Q: What does DFT (PBEsol) give for rhombohedral RbAsTe2 (R3m)?
A: The C13 is 20.76 GPa, the C33 is 57.89 GPa, the C44 is 18.76 GPa, the Voigt-Reuss-Hill Poisson ratio ν_VRH is 0.267, the longitudinal sound speed in the polycrystalline material is 3.249 km/s and the polycrystalline shear wave velocity is 1.831 km/s.

Task: estimate the DFT (PBEsol) result for tetragonal intermetallic TiZnIn2 (P4/mmm).
Answer: C13 59.75 GPa, C33 166.9 GPa, C44 56.76 GPa, Drude plasma energy ħω_p averaged over directions 4.579 eV, basal-plane Drude plasma energy ħω_p 4.536 eV and c-axis Drude plasma frequency 4.665 eV

Task: estimate the HSE06 hybrid DFT result for tetragonal intermetallic PdCu2Ga (P4/mmm).
Answer: C13 123.8 GPa, C33 170.7 GPa, C44 66.70 GPa, Voigt-Reuss-Hill Poisson ratio ν_VRH 0.358, longitudinal sound speed in the polycrystalline material 4.611 km/s and polycrystalline shear wave velocity 2.166 km/s

Q: What does GAM give for rhombohedral Ca2BiIO6 (R3)?
A: The C13 is 29.80 GPa, the C33 is 75.28 GPa, the C44 is 25.81 GPa, the Voigt-Reuss-Hill Poisson ratio ν_VRH is 0.284, the longitudinal sound speed in the polycrystalline material is 4.236 km/s and the polycrystalline shear wave velocity is 2.325 km/s.